Calculated properties

When argyrodite-type Ag₈SiS₆ (space group Pna2₁, no. 33) is calculated with r²SCAN shifted to the HSE06 gap, the refractive index n_a at 589 nm is 3.03, the refractive index n along [010] at λ = 589 nm is 3.02 and the refractive index along the c axis at 589 nm is 2.99.
We ran r²SCAN+rVV10 shifted to the HSE06 gap on Bi₃AlSe₆ (space group Cmc2₁, no. 36) and found that its calculated absorption threshold measured from the band-gap energy is 0.41 eV, its lowest photon energy with direct absorption coefficient α_dir ≥ 10 μm⁻¹ is 2.00 eV, its direct contribution to the absorption coefficient at 589 nm is 25 per μm and its η_max of an ideal 0.5 μm thick solar cell (direct transitions only) is 18.8 %.